PBEsol predicts that rhombohedral NbCo3Si4 (R3) has a single-crystal elastic constant C33 of 310.2 GPa, a single-crystal elastic constant C44 of 51.56 GPa, a Poisson's ratio (Hill) of 0.361, a polycrystalline longitudinal sound velocity of 6.440 km/s, a transverse sound velocity vt of the polycrystalline aggregate of 3.004 km/s and a Debye characteristic temperature from elastic data of 438.5 K. PBEsol predicts that Ba3CaN2O (P4/mmm) has a minimum optical phonon frequency ω_min at the Γ point (imaginary modes negative) of -134.2 cm⁻¹. r2SCAN predicts that Zn2Be3Te5 (I-4m2) (remark: without LO-TO splitting) has a top zone-centre optical mode of 497 cm⁻¹. PET-OMAD-S+D3(BJ) (machine-learned potential) gives monoclinic SbOCl2Br (C2/m) a G_VRH of 16.07 GPa, an E_VRH of 39.40 GPa and a Poisson's ratio (Hill) of 0.226.